formula, case, method, remark, C-C distance in the transition state (breaking bond) [Å], magnitude of the transition state's imaginary frequency (rigid slab) [cm-1], net Bader charge on the adsorbate in the transition state [e], zero-point correction to the forward barrier [eV]
the reaction CCC* → C2* + C* on Al-terminated D023-ZrAl3(110), -, rev-vdW-DF2, the surface itself rearranges, 2.01, 388, -4.20, -0.09
"CH2C(CH2)N(ads) → CH2CN(ads) + CH2(ads) on NiSi2(111) (Si termination, Si precoverage 15.6 nm⁻²)", slab cell with a surface area of 1.15 nm², rev-vdW-DF2, "the surface itself rearranges; the barrier may be too low, as DFT didn't follow the whole path", 2.77, 216, -1.90, -0.15
scission of surface-bound CC(O)CO into surface-bound CCO and CO on Ir(100), -, rev-vdW-DF2, -, 1.92, 499, -0.55, -0.05
breakdown of CH2C(CH2)N already adsorbed on Hf/N-terminated HfN(100) into CH2CN* and CH2*, -, rev-vdW-DF2, -, 2.28, 250, -1.70, -0.10